Computed values

Si0.5Ge0.5(100)-(2×1):H surface (initially one H per dimer atom) with HCl added at a coverage of 3.3 nm⁻², recoil ejection of SiHCl from the surface, whole SiHCl group kicked along the outward surface normal, 2 Si–Ge bonds to the surface, group's Si atom 3.49 Å below the topmost atom, 1.22 nm² cell, 0 K
functional: r²SCAN molecular dynamics
remark: not checked against measurements
est. post-escape outward K.E. of SiHCl (recoil energy 5.953 eV): 0.28 eV

Sb at the Σ13 symmetric tilt grain boundary of bcc Mo with boundary plane (510) and tilt axis [001], 1 solute atom per 0.76 nm²
functional: r2SCAN
remark: not checked against measurements
free surface segregation energy E_seg (bulk Mo substitutional reference, as-cleaved solute site, exothermic negative): -3.18 eV

indium gallium oxide (amorphous, 1 In per 5 Ga), Ga atom (bonded to 4 O; 3.91 Å from the defect) at an O vacancy (charge 0; the missing O was bonded to 3 Ga; nearest metals Ga at 1.9 Å, Ga at 2.2 Å, Ga at 2.4 Å, Ga at 2.6 Å and Ga at 3.9 Å)
functional: r2SCAN
remark: not checked against measurements; a learned potential made the glass; with the core hole its sign may differ
initial-state Ga 1s core-level binding energy shift relative to the Ga average in the defect-free film: -0.22 eV
Ga 1s binding energy shift without final-state effects, relative to the same atom in the absence of the defect: 0.00 eV

amorphous Ga-Zn oxide (Ga:Zn = 2:1), O atom (neighbours Ga at 1.81 Å (which has 4 O), Zn at 1.90 Å (4 O), Zn at 1.90 Å (4 O); 3.13 Å from the defect) at an O vacancy (charge +2; the missing O was bonded to 2 Ga and 2 Zn; nearest metals Ga at 2.1 Å, Zn at 2.2 Å, Ga at 2.4 Å, Ga at 3.5 Å and Zn at 3.5 Å), 1 eV broadening, energy scale calibrated to ZnO's measured peak
functional: LAK with a full core hole on r²SCAN geometries
remark: such values missed their lab check; a learned potential made the glass; includes a lasting rearrangement of the glass
O K-edge XANES onset energy at σ = 0.25 Mb: 532.10 eV
absorption-weighted mean photon energy ⟨E⟩ at the O K edge from 528 to 548 eV: 538.60 eV
oxygen K-shell absorption peak energy Ep (only peak): 537.5 eV

gallium zinc oxide (amorphous, 1 Ga per 5 Zn), Ga atom (bonded to 5 O; 3.97 Å from the defect) at interstitial H (charge +1; as a hydroxyl; nearest metals Zn at 2.4 Å, Ga at 2.5 Å, Zn at 2.6 Å, Zn at 2.6 Å and Zn at 2.8 Å)
functional: r2SCAN
remark: not checked against measurements; a learned potential made the glass; includes a lasting rearrangement of the glass; without the cell's charged background, about 0.2 eV higher per unit of positive charge; with the core hole its sign may differ
initial-state Ga 1s core-level binding energy shift relative to the Ga average in the defect-free film: -0.16 eV
Ga 1s binding energy shift without final-state effects, relative to the same atom in the absence of the defect: -0.11 eV

amorphous indium gallium zinc oxide with an atomic ratio of In:Ga:Zn = 1:2:1, Ga atom (bonded to 4 O; to 5 O without the defect; 2.29 Å from the defect) at an O vacancy (charge +2; the missing O was bonded to 1 In, 2 Ga and 1 Zn; nearest metals In at 2.2 Å, Ga at 2.3 Å, Ga at 2.3 Å, Zn at 2.4 Å and Ga at 3.2 Å)
functional: r2SCAN
remark: not checked against measurements; a learned potential made the glass; includes a lasting rearrangement of the glass; without the cell's charged background, about 0.2 eV higher per unit of positive charge; with the core hole its sign may differ
initial-state Ga 1s core-level binding energy shift relative to the Ga average in the defect-free film: 0.31 eV
Ga 1s binding energy shift without final-state effects, relative to the same atom in the absence of the defect: 0.36 eV

an extra Ar atom in amorphous Ti35Si22N43, in one cell, at the highest saddle of the easiest endless path, with nearby atoms Ti 2.49, N 2.51, Ti 2.52, N 2.56, Si 2.56, Si 2.63, N 2.68, N 2.68, N 2.78, Ti 3.00 Å away, without zero-point energy
functional: r2SCAN
remark: not checked against measurements; a most stable site has a host atom moved to another place, and a lower one may have been missed; for H in metallic glasses such barriers are mostly above the measured ones; a learned potential made the glass
activation energy for diffusion: 4.60 eV

Ni monomer at a close-packed step on Nb(110)
functional: transition-state theory on r²SCAN+rVV10 with PBEsol's prefactor
remark: this method missed its lab check on barriers; the slab's magnetism may be an artefact
Γ_hop per path for step descent at 25 °C: 2.6e-06 s⁻¹
Γ_hop per path for step descent at 100 °C: 0.010 s⁻¹
Γ_hop per path for step descent at 250 °C: 130 s⁻¹
Γ_hop per path for step descent at 400 °C: 23000 s⁻¹

amorphous indium gallium zinc oxide with an atomic ratio of In:Ga:Zn = 5:1:6, O atom (bonded to 2 In and 2 Zn; 3.41 Å from the defect) at an O vacancy (charge +2; the missing O was bonded to 1 In and 2 Zn; nearest metals In at 2.2 Å, Zn at 2.7 Å, Zn at 2.8 Å, Zn at 2.8 Å and Zn at 3.0 Å)
functional: r2SCAN
remark: not checked against measurements; a learned potential made the glass; includes a lasting rearrangement of the glass; without the cell's charged background, about 0.2 eV higher per unit of positive charge; with the core hole its sign may differ
initial-state O 1s core-level binding energy shift relative to the O average in the defect-free film: -0.09 eV
O 1s binding energy shift without final-state effects, relative to the same atom in the absence of the defect: -0.14 eV

an extra Sn atom in hydrogenated amorphous silicon carbonitride (SiCN:H) with 21% H, charge 0, mean over cells' lowest sites
functional: PBEsol on r²SCAN geometries
remark: not checked against measurements; the glass is a bond-switching model; the guest binds to a flaw of the glass in some cells; the glass settled further in some cells; this method may prefer other sites
E_sol (ref. bulk Sn): 1.13 eV
solution energy referenced to the isolated Sn atom: -2.44 eV

Hf(NH)Br* → HfBr* + NH* on Hf/N-terminated HfN(100)
functional: rev-vdW-DF2
remark: this method missed its lab check
Ea from the adsorbed reactant: 2.75 eV

Ni(111) (clean surface), ordered monolayer of the carboxylic acid C12H25NO2 (R-COOH → RCOO* + ½ H2, R = 11-aminoundecyl), areal density 3.85 nm⁻², 1-molecule supercell
functional: optB88-vdW on rev-vdW-DF2 geometries
remark: this kind of calculation missed its lab check; such changes were mostly too negative; noisy by about 0.05 eV
ΔWF upon coating: -1.91 eV

Au substituted at the Pd position in non-crystalline Pd80Si20, average over sites
functional: r2SCAN
remark: this method missed its lab check; a learned potential made the glass; sites were chosen for an easy hop of the host's atom
ΔQ relative to Pd self-diffusion (ΔEm − Eb, vacancy mechanism, Eb > 0 for attraction): -0.21 eV

dissociation of adsorbed CH3N to adsorbed CH3 and N on Sc/Si-terminated ScSi(010) (unit cell with c < a < b)
functional: optB88-vdW//rev-vdW-DF2
remark: not checked against measurements
reaction energy E_rxn, non-interacting separate adsorbates: -0.53 eV

(001)Si/HfO2 structure, O atom (bonded to 2 Si at 1.64 to 1.74 Å with an angle of 148°; 1.7 Å from the defect's centre; 0.2 Å into the amorphous HfO2 from the interface) at a Si dangling bond (backed by two Si and one O) (charge -1; 0.1 Å into the Si from the interface) in a stack
functional: r²SCAN ΔSCF on HSE06 geometries
remark: atoms' shifts narrowly missed their lab check; one small model of the interface
O 1s chemical shift from the average binding energy in the bulk-like region of the amorphous HfO2 in the absence of the defect: 0.18 eV

O vacancy holding one H in amorphous In-W oxide (In:W = 5:1), In–H–W bridge in charge state 0, In–H 1.90 Å, H–W 1.96 Å, min. H···O separation 2.47 Å
functional: r2SCAN
remark: a learned potential made the glass
QB(H): -0.48 e